r2SCAN meta-GGA predicts that a nickel atom occupying a palladium lattice site in merenskyite (PdTe2) (substituted fraction x = 1/9) has an average DOS within approximately ±0.4 eV of the Fermi level of 0.447 states/eV per atom.
DFT (PBEsol) predicts that the LiCsSeO4(110) surface (F-43m, No. 216) (5.8-Å-thick slab) has a theoretical smallest direct gap of 4.173 eV.
SOGGA gives the IrB(11-20) surface (P-6m2, No. 187) (4.5-Å-thick slab) a surface energy of 2.84 J m-2.
HSE06 hybrid DFT predicts that tetragonal perovskite NbSrO3 (I4/mcm, No. 140) has an average DOS within approximately ±0.2 eV of the Fermi level of 0.231 states/eV per atom.
DFT (PBEsol) gives a silver atom occupying an iron lattice site (site 2 of 6) in PtCoFe9Mn (P4mm, No. 99) (substituted fraction x = 1/18) a substitutional energy of 1.69 eV.
r²SCAN+SOC predicts that As substituting for Si (site 1 of 2) in Mo4Co4GeSi3 (C2) (1 in 9) (remark: doubtful: it includes the strain energy of another functional's geometry) has a substitutional energy of 2.19 eV.
HSE03 predicts that TiZrHf2Te8 (C2/m, No. 12) has a theoretical bandgap of 0.00 eV.
PET-OMat-S (machine-learned potential) gives MnBiS2 (C2/m) a bulk modulus K of 68 GPa.
vdW-DF3-opt2 gives Hf3Te2 (I4/mmm, No. 139) an average DOS within approximately ±0.4 eV of the Fermi level of 0.661 states/eV per atom.
r2SCAN meta-GGA gives Pb7S3Se4 (C2/m, No. 12) (remark: doubtful) a hole effective mass (harmonic mean over directions) of 0.145 m0.
r2SCAN meta-GGA gives the (100) surface of BeZn3Se4 (I-42m) (8.3 Å film) a VBM depth below vacuum of 6.15 eV.
rev-vdW-DF2 gives a free-standing 2D crystal of PtS2 (R-3m, No. 166) (N = 3 layers) (remark: doubtful) an electron effective mass m* of 0.36 m0.
DFT (PBEsol) gives a thin (0001)-oriented layer of Cu4Co (t_film ≈ 10 Å, surface ∥ parent {111}_cubic) a work function of 4.93 eV.
HSE06 hybrid DFT gives the neutral phosphorus vacancy (site 1 of 4) in Ga5InP6 (Pmm2, No. 25) (24-atom host supercell, chemical potentials taken from the elemental phases) (remark: doubtful: it includes the strain energy of another functional's geometry) a defect formation energy of 3.91 eV.
EAM (force field) predicts that the (110) surface of PdNi4Cu4 (I4/mmm) (10.7 Å film) has a surface energy of 1.76 J m-2.
SevenNet-0+D3(BJ) (machine-learned potential) predicts that SnGeS2Se2 (Cm, No. 8) has a lowest zone-center optical phonon frequency (negative if imaginary) of 56.53 1/cm.